[SevenNet-0 (machine-learned potential)] Zr2HfSe6 (P-3m1): atomic volume = 23.7 Å³ per atom
[PBE+U] MnV₂SnO₆ (P2₁/m): atomic volume = 11.1 Å³ per atom
[PET-OMat-S (machine-learned potential)] Au3Ag2In2Bi3 (C2/m): atomic volume = 25.2 Å³ per atom
[r²SCAN] zinc blende GaSb (F4̄3m): atomic volume = 28.9 Å³ per atom